Calculated properties

- Y<sub>3</sub>C<sub>2</sub>, thin (11-20)-oriented layer, ca. 7 Å thick, outermost yttrium exchanged for lutetium: rVV10 work function 3.1 eV
- Al<sub>7</sub>Ni<sub>5</sub>Rh<sub>2</sub> in P2/m, #10, V<sub>Al</sub><sup>×</sup> defect (site 2 of 4), 28-atom simulation cell, with respect to the elemental phases: LDA (remark: doubtful: it includes the strain energy of another functional's geometry) defect formation energy 3.0 eV
- RbCaCl<sub>3</sub> (rubidium calcium trichloride) in P4/mbm, #127, (100) surface, 11.0 Å thin film: r2SCAN electron affinity χ 1.8 eV
- MgS2O7 in P-1, V substituting for S (4-fold site), 1 in 8: GW (G₀W₀@r2SCAN) (remark: doubtful) calculated largest energy gap near the Fermi level 3.689 eV